[N12] Li4SiGeS6 (Cm): hole mass (harmonic mean over directions) = 1.091 m_e, median energy of the optical transitions = 6.916 eV
[GGA-PBEsol] CsCdBrCl2 (P4/mmm): hole mass (harmonic mean over directions) = 0.490 m_e
[GGA-PBEsol] AlGa4Sb3Se3 (Pmm2) (remark: doubtful: the gap is so narrow that the bands may be inverted): hole mass (harmonic mean over directions) = 0.227 m_e
[r2SCAN+D3(BJ)] Hf4Se5S3 (Pm): hole mass (harmonic mean over directions) = 0.306 m_e, shear modulus (Hill average) = 21.28 GPa, Young's modulus (Hill average) = 53.09 GPa, energy of mixing from HfS2 and HfSe2 in the R-3m structure = 3.173 meV/atom, Poisson's ratio (Hill average) = 0.248